Computed values

Q: What does phonons alone in r²SCAN, at 300 K give for O4Sc2Y in Cmcm?
A: The mean free path of conduction electrons at room temperature with the r2SCAN meta-GGA is 5.9 nm.

Q: What does phonons alone in r²SCAN, at 300 K give for BeNi2Si2 in P-3m1?
A: The mean free path of conduction electrons at room temperature with the r2SCAN meta-GGA is 20.8 nm.

Task: estimate the phonons alone in r²SCAN, at 300 K result for ErHg3 in P6_3/mmc.
Answer: mean free path of conduction electrons at room temperature with the r2SCAN meta-GGA 5.7 nm

Task: estimate the phonons alone in r²SCAN, at 300 K result for Be2C5Ta4 in P-3m1.
Answer: mean free path of conduction electrons at room temperature with the r2SCAN meta-GGA 4.4 nm